crystal & system & functional & remark & ALD window lower temperature limit, 50–400 °C scan [°C] \\
\hline
thermally activated atomic layer deposition of Ru on ruthenium (10$\bar{1}$5) from Ru(C$_{6}$H$_{6}$)(η⁴-1,3-cyclohexadiene), O$_{2}$ and H$_{2}$ dosed in that order & doses: 10 Pa for 2 s then 100 Pa for 10 s then 100 Pa for 10 s, with 5 s purges, chd: 1,3-cyclohexadiene & a mean-field microkinetic model on RPBE//rev-vdW-DF2 (worse than guessing on published processes) & this model missed its lab check; every site acts as a step edge in the model; the precursor already loosens a ligand as it lands; the model has no sink for the precursor's carbon, so any that stays limits growth; the window has gaps & 75 \\
thermal ALD growth of Rh on the Rh(111) surface with (η5-C5H5)Rh(η4-C4H6), O$_{2}$ and CH$_{3}$OH pulsed in that order & doses: 10 Pa for 2 s then 100 Pa for 10 s then 100 Pa for 10 s, with 5 s purges & a mean-field microkinetic model on rev-vdW-DF2 (worse than guessing on published processes) & this model missed its lab check; the precursor already loosens a ligand as it lands; the model has no sink for the precursor's carbon, so any that stays limits growth; the precursor may go on decomposing, so the real window may end far lower; the film may be impure & 175 \\
thermal ALD of Ir on Ir(111) from Ir(acac)(CO)2, then O2, then NH3 & doses: 10 Pa for 2 s then 100 Pa for 10 s then 100 Pa for 10 s, with 5 s purges, acac: acetylacetonate & a mean-field microkinetic model on rev-vdW-DF2 (worse than guessing on published processes) & this model missed its lab check; the model has no sink for the precursor's carbon, so any that stays limits growth; rests on which adsorbates are assumed to crowd each other; the precursor may go on decomposing, so the real window may end far lower; the film may be impure & 175 \\